Ca₃N₂ in R3̄c, nitrogen-site oxygen (O_N) | DD-RSH-CAM (remark: further charges may be stable) | transition level above valence band (+1/0): 2.00 eV | transition level below conduction band (+1/0): 0.02 eV
Ag3VSe2S2 in Cmm2, (201) surface, ending in Se over Se and 3 Ag, from the bulk band edges | r2SCAN+rVV10 | electron affinity: 4.9 eV
PdIr₃Se₈ in C2/m | r2SCAN+rVV10 | exfoliation energy: 47.9 meV/Å² | exfoliation energy: 189 meV/atom | exfoliation energy from a better stacking: 48.5 meV/Å² | layer states at Fermi level: 0.53 per eV per atom
K3Zn2F7 in I4/mmm, (100) surface, ending in K3Zn2F7 over K3Zn2F7, from the bulk band edges | DFT-HSE06 | ionization potential: 7.5 eV
NiPSe₄ in C2/m | r2SCAN+rVV10 | nearest neighbours (Ni–Se): 2.39 Å | nearest neighbours (P–Se): 2.42 Å
LiPrO₂ in P2₁/c, oxygen vacancy (V_O), site 4e at 0.07 0.63 0.8 | DD-RSH-CAM (remark: further charges may be stable; 4f levels left out) | transition level above valence band (+2/+1): 3.86 eV | transition level below conduction band (+2/+1): 2.38 eV | transition level above valence band (+1/0): 4.54 eV | transition level below conduction band (+1/0): 1.69 eV | transition level above valence band (0/-1): 5.44 eV | transition level below conduction band (0/-1): 0.79 eV
CuAu-ordered Ga2SbAs in P-4m2, neutral As vacancy, As-rich | r2SCAN+rVV10 | formation energy: 3.4 eV
SbO₂F in Cc, antimony vacancy (V_Sb) | r2SCAN with HSE06 band edges (remark: further charges may be stable) | transition level above valence band (0/-1): 2.54 eV | transition level below conduction band (0/-1): 0.69 eV | transition level above valence band (-1/-3): 3.12 eV | transition level below conduction band (-1/-3): 0.11 eV
RuSe2 in Pa-3, F on Se's site, in the growth that favours it most | r2SCAN with HSE06 band edges | formation energy with Fermi level in mid gap: 1.04 eV
GaAl₃O₆ in R3̄, hydrogen interstitial defect (Hᵢ) | r2SCAN with HSE06 band edges | transition level above valence band (+1/-1): 5.02 eV | transition level below conduction band (+1/-1): 1.86 eV
(100)-oriented defect chalcopyrite HgAl₂Te₄ surface, Te-terminated, with a half layer of Te and HgAl₂ beneath | r2SCAN+rVV10 | computed gap at face: 1.13 eV
SnS0.25Te0.75 in Pnma, random alloy | r2SCAN+rVV10 | formation energy: -0.3 eV per atom